First-principles data

1. In2MnCdCl6 [#148]: r2SCAN+U+rVV10 shifted to the HSE06 gap static index of refraction (electronic only) 2.03, electronic contribution to the dielectric constant 4.14, refractive index at a wavelength of 589 nm 2.11, long-wavelength birefringence 0.020, birefringence value (Δn) at λ = 589 nm 0.020, Abbe value 20
2. Pt2Rh5Co2 [#12]: r2SCAN DOS at E_F 1.01 per eV per atom
3. CrMnBa2O6 [#12]: r2SCAN+U average atomic basin volume of barium from Bader analysis 22.9 Å³, average atomic basin volume of manganese from Bader analysis 6.5 Å³, average atomic basin volume of chromium from Bader analysis 6.6 Å³, average atomic basin volume of oxygen from Bader analysis 13.0 Å³
4. In5AuBa [#123]: r2SCAN real part of the dielectric constant at a wavelength of 633 nm -17, imaginary part of the relative permittivity at 633 nm 19
5. CuBa3Si2 [#62]: r2SCAN average QTAIM charge of Ba 1.14 e, average QTAIM charge of Cu -0.44 e, average QTAIM charge of Si -1.48 e
6. C6H4CsNO3 [P21/c]: r2SCAN+rVV10 electron effective mass at 10° from the a axis 4.5 m_0, electron effective mass m_e* at 10° from the (001) normal 7.0 m_0, conduction-band effective mass along b 9.2 m_0
7. C14H8S4 [Cc]: r2SCAN+rVV10 stiffness coefficient c46 -0.2 GPa
8. Sn2GaTi6 [#189]: r2SCAN average QTAIM charge of Ti 0.98 e, average QTAIM charge of Ga -2.20 e, average QTAIM charge of Sn -1.84 e
9. Ga2BaH2 [#164]: r2SCAN imaginary dielectric function ε_2 (interband only) at 3 eV 15, imaginary dielectric function ε_2 (interband only) at 5 eV 6.4
10. Al3Ba2O6F [#2]: r2SCAN fluorine 2p occupation number per atom 5.8, mean energy of the filled fluorine 2p states measured from the valence band edge -2.44 eV
11. C4H7I2NS2 [#9]: r2SCAN+rVV10 shifted to the HSE06 gap optical absorption edge at 1 μm⁻¹ (direct transitions only) 3.24 eV, computed absorption threshold measured from the band-gap energy 0.05 eV, optical absorption edge at 10 μm⁻¹ (direct transitions only) 3.62 eV, optical absorption coefficient for vertical transitions at a wavelength of 589 nm 0.00 per μm, ideal PCE at 0.5 μm absorber thickness (direct transitions only) 2.5 %
12. UBiK2O6 [#83]: r2SCAN average atomic basin volume of potassium from Bader analysis 18.2 Å³, average atomic basin volume of bismuth from Bader analysis 15.0 Å³, average atomic basin volume of uranium from Bader analysis 14.1 Å³, average atomic basin volume of oxygen from Bader analysis 15.3 Å³
13. Au2PtLa8 [#12]: r2SCAN free-carrier plasma energy without interband screening 2.34 eV, minimum Drude plasma frequency over polarization directions 2.06 eV, first (lowest) plasmon energy 10.87 eV, quasi-static Q_LSPR (−ε_1/ε_2) at 633 nm 0.53, α_s (opaque sample) 34 %, visible transmittance T_vis at a film thickness of 10 nm 23 %
14. SnY2Si2 [#127]: r2SCAN silicon 3p occupation number per atom 2.9, E_F-referenced center of mass of the occupied Si 3p partial DOS -3.35 eV
15. La3Rh [Pnma]: r2SCAN DOS at E_F 1.00 per eV per atom
16. C7H8AuBrN2 [#2]: r2SCAN+rVV10 shifted to the HSE06 gap RI at 589 nm (vibration direction 31° from b) 1.85, principal index of refraction at λ = 589 nm with vibration direction 16° from c 1.88, refractive index at 589 nm in a direction 53° from the a axis 2.01
17. C2H8ClNS [#14]: r2SCAN+rVV10 carbon 2p occupation number per atom 2.9, mean energy of the filled carbon 2p states measured from the valence band edge -5.16 eV, hydrogen 1s occupation number per atom 0.6, mean energy of the filled hydrogen 1s states measured from the valence band edge -5.85 eV, nitrogen 2p occupation number per atom 3.8, mean energy of the filled nitrogen 2p states measured from the valence band edge -7.56 eV
18. ordered Ga0.125Al0.875N [#8]: r2SCAN energy separation between the two highest valence bands 0.06 eV
19. TaCu3TeSe3 [#160]: r2SCAN linear pressure coefficient of E_g -26.4 meV/GPa, computed hydrostatic deformation potential of the gap (dE_g/dlnV) 0.98 eV, computed logarithmic volume derivative of the minimum direct bandgap 1.08 eV, bulk modulus −V(∂P/∂V) 37.2 GPa
20. YMg2GaGe2 [Pmc21]: r2SCAN atomic volume 20.3 A^3/atom
21. SnZrSe3 [#62]: r2SCAN+rVV10 average QTAIM charge of Zr 2.03 e, average QTAIM charge of Sn 0.93 e, average QTAIM charge of Se -0.99 e
22. ThBaLi2Br8 [#10]: r2SCAN+rVV10 mean energy of the filled bromine 4p states measured from the valence band edge -1.29 eV
23. Au3La6N2 [#139]: r2SCAN average QTAIM charge of La 1.51 e, average QTAIM charge of Au -1.84 e, average QTAIM charge of N -1.76 e
24. Bi2Ba7SbO2 [#139]: r2SCAN+rVV10 imaginary dielectric function ε_2 (interband only) at 3 eV 8.6, imaginary dielectric function ε_2 (interband only) at 5 eV 6.7
25. CaNiF4 [C2/c]: r2SCAN+U stiffness coefficient c44 46.4 GPa, stiffness coefficient c55 43.3 GPa, stiffness coefficient c66 38.2 GPa, stiffness coefficient c15 5.4 GPa, stiffness coefficient c25 9.1 GPa, stiffness coefficient c35 -7.0 GPa
26. Ba2TiO6Te [#146]: r2SCAN+SOC r2SCAN E_g w/ SOC 2.67 eV
27. CrAl2Ac3O9 [#164]: HSE06 magnitude of the largest Cr magnetic moment within atomic spheres 2.42 Bohr magnetons
28. R1 phase of ZnAu3: r2SCAN V_zz at the Zn nucleus 1.80 ×10²¹ V/m², EFG asymmetry parameter η at the Zn site 0.53, magnitude of e²qQ/h at the Zn site 5.31 MHz, frequency of the uppermost Zn NQR line 1.52 MHz
29. ZnFeCaP [#129]: r2SCAN NN Fe–P separation 2.29 Å, closest Zn–Zn contact distance 2.63 Å, NN Ca–P separation 2.96 Å
30. La4SbAsS2 [P2/m]: r2SCAN+rVV10 formation enthalpy -2.05 eV/atom
31. ScVSb [Pnma]: r2SCAN atomic volume 20.3 A^3/atom
32. C14H19NO4S [#4]: r2SCAN+rVV10 average atomic basin volume of carbon from Bader analysis 9.1 Å³, average atomic basin volume of hydrogen from Bader analysis 5.9 Å³, average atomic basin volume of oxygen from Bader analysis 15.4 Å³, average atomic basin volume of nitrogen from Bader analysis 12.5 Å³, average atomic basin volume of sulfur from Bader analysis 24.3 Å³